| Compound | Case | Method | Remark | Co-adsorption energy of both molecules before reaction (negative if bound) [eV] |
|---|---|---|---|---|
| β-Si3N4(0001) with 6.0 × 10¹⁴ NH2/cm² and 6.0 × 10¹⁴ NH/cm² | etch step (*N)SiF3 + HCl(g) + NH3(g) → *NH + NH3(g) + SiClF3(g) (HCl breaking the last Si-N back bond, with NH3 as the proton's relay; once the site has reacted with 2 HF), in-plane cell area of 1.50 nm² | HSE06-D3(BJ)//r²SCAN+rVV10 with a CCSD(T) cluster correction | not checked against measurements; a proton is already shared or passed in the adsorbed state | -1.43 |